First-principles data

Compound & Case & Functional & Remark & Minimum C–Si bond length [Å] & Longest C–Si bond length [Å] & Distance from surface C to the bonded Si atom of the adsorbate [Å] \\
\hline
unterminated 4H-SiC(11-20) surface & surface C atom (bonded to 3 Si, and to Si of the adsorbate; 0.1 Å above the adsorbate-free surface's top heavy atom) beside reacted SiMe3(NMe2) (split into C4H12NSi (on C and Si) and CH3 (on Si)), coverage 0.93 × 10¹⁴ cm⁻² & r2SCAN+rVV10 & other products may be lower & 1.84 & 1.95 & 1.88 \\